Simulation summary

compound & symmetry & system & method & remark & result \\
\hline
diamond cubic Si & No. 227 & carbon-nitrogen pair ($\mathrm{C_{Si}}$–$\mathrm{N_{Si}}$), net spin moment: 1 μB for charge 0, 0 μB for charge -1 & DFT-HSE06 & - & offset ΔQ of the potential energy curve minima for charge states 0 and -1 0.87 amu^½ Å; peak atomic displacement for the 0/-1 charge-state pair 0.08 Å \\
missing O atom near the interface of noncrystalline SiO$_2$ with the β-Ga$_2$O$_3$($\bar{2}$01) surface & - & z = 5.8 Å into a-SiO$_2$ (z = 0 at interface 2), bonding neighbors: 2 Si & DFT-HSE06 & one site in one model; a metastable level; not converged with the cell's size; this method missed its lab check; includes rebonding & total mass-weighted displacement, +1/0 33.7 amu^½ Å \\
hexagonal GaN & - & iron-hydrogen pair ($\mathrm{Fe_{Ga}}$–$\mathrm{H_{i}}$), μ$_{tot}$(q = +1) = 5 μB, μ$_{tot}$(q = 0) = 4 μB, q = 0 in a metastable atomic configuration & DD-r2SCAN & - & offset ΔQ of the potential energy curve minima for charge states +1 and 0 2.90 amu^½ Å; peak atomic displacement for the +1/0 charge-state pair 0.30 Å \\
zinc-blende CdTe & - & osmium-on-cadmium substitution ($\mathrm{Os_{Cd}}$), net spin moment: 1 μB for charge +1, 2 μB for charge 0 & DD-r2SCAN & the spin is unsure & offset ΔQ of the potential energy curve minima for charge states +1 and 0 8.29 amu^½ Å; peak atomic displacement for the +1/0 charge-state pair 0.23 Å \\
H_i near the h-BN/1L-WSe$_2$ interface & - & monolayer WSe$_2$, 0.5 Å from interface 2, N CN = 1 at q = +1, B CN = 1 at q = -1 & HSE06+D3(BJ) & one site in one model; includes a wider rearrangement of the stack; not converged with the cell's size; this method missed its lab check; includes rebonding & total mass-weighted displacement, +1/-1 2.7 amu^½ Å \\
monoclinic HfO2 & P21/c & Y on Hf's site next to interstitial H, net spin 1 μB at charge +1 and 0 μB at charge 0 & DFT-HSE06 & - & offset ΔQ of the potential energy curve minima for charge states +1 and 0 3.35 amu^½ Å; peak atomic displacement for the +1/0 charge-state pair 0.16 Å \\
β-Si$_3$N$_4$ & - & magnesium-titanium pair ($\mathrm{Mg_{Si}}$–$\mathrm{Ti_{Si}}$), μ$_{tot}$(q = 0) = 0 μB, μ$_{tot}$(q = -1) = 1 μB, q = -1 in a metastable atomic configuration & DFT-HSE06 & - & offset ΔQ of the potential energy curve minima for charge states 0 and -1 3.46 amu^½ Å; peak atomic displacement for the 0/-1 charge-state pair 0.62 Å \\
bixbyite In2O3 & Ia-3 & N on O's site, net spin 1 μB at charge 0 and 0 μB at charge -1 & DFT-HSE06 & - & offset ΔQ of the potential energy curve minima for charge states 0 and -1 2.59 amu^½ Å; peak atomic displacement for the 0/-1 charge-state pair 0.21 Å \\
anatase (TiO$_2$) & - & nitrogen-on-oxygen substitution ($\mathrm{N_{O}}$), μ$_{tot}$(q = +6) = 1 μB, μ$_{tot}$(q = +5) = 0 μB, q = +5 in a metastable atomic configuration & DD-r2SCAN & it has rearranged away from the named sites; one charge is never the lowest (negative U); an unsure charge correction & offset ΔQ of the potential energy curve minima for charge states +6 and +5 3.01 amu^½ Å; peak atomic displacement for the +6/+5 charge-state pair 0.28 Å \\
monoclinic ZrO2 & P21/c & N on O's site, on the O site with 3 Zr neighbours at a mean 2.09 Å, net spin 0 μB at charge +3 and 1 μB at charge +2, in a metastable form at charge +2 & DD-r2SCAN & one charge is never the lowest (negative U); the spin is unsure & offset ΔQ of the potential energy curve minima for charge states +3 and +2 5.00 amu^½ Å; peak atomic displacement for the +3/+2 charge-state pair 0.87 Å \\
wurtzite AlN & - & magnesium-on-aluminum substitution ($\mathrm{Mg_{Al}}$), net spin moment: 1 μB for charge 0, 0 μB for charge -1 & DFT-r2SCAN & - & offset ΔQ of the potential energy curve minima for charge states 0 and -1 0.79 amu^½ Å; peak atomic displacement for the 0/-1 charge-state pair 0.07 Å \\
ZrHfO$_4$ & No. 7 & iron-on-hafnium substitution ($\mathrm{Fe_{Hf}}$), net spin moment: 6 μB for charge 0, 5 μB for charge -1 & DD-r2SCAN & the same atoms are lower as another defect; the spin is unsure & offset ΔQ of the potential energy curve minima for charge states 0 and -1 3.06 amu^½ Å; peak atomic displacement for the 0/-1 charge-state pair 0.21 Å \\
rutile SnO$_2$ & - & scandium-on-tin substitution ($\mathrm{Sc_{Sn}}$), net spin moment: 2 μB for charge +1, 1 μB for charge 0 & DD-r2SCAN & - & offset ΔQ of the potential energy curve minima for charge states +1 and 0 3.22 amu^½ Å; peak atomic displacement for the +1/0 charge-state pair 0.18 Å \\
O vacancy close to the Ge(110)/GeO$_2$ interface & - & z = 4.4 Å into a-GeO$_2$ (z = 0 at interface 1), bonding neighbors: 2 Ge & DFT-HSE06 & one site in one model; one charge is only metastable; this method missed its lab check; includes rebonding & total mass-weighted displacement, +1/0 14.9 amu^½ Å \\
β-Ga$_2$O$_3$ & No. 12 & oxygen self-interstitial ($\mathrm{O_{i}}$), net spin moment: 1 μB for charge +1, 0 μB for charge 0 & HISS & - & offset ΔQ of the potential energy curve minima for charge states +1 and 0 3.29 amu^½ Å; peak atomic displacement for the +1/0 charge-state pair 0.37 Å \\
wurtzite ZnO & - & platinum-on-zinc substitution ($\mathrm{Pt_{Zn}}$), net spin moment: 1 μB for charge +1, 0 μB for charge 0 & DD-r2SCAN & the spin is unsure & offset ΔQ of the potential energy curve minima for charge states +1 and 0 3.50 amu^½ Å; peak atomic displacement for the +1/0 charge-state pair 0.35 Å \\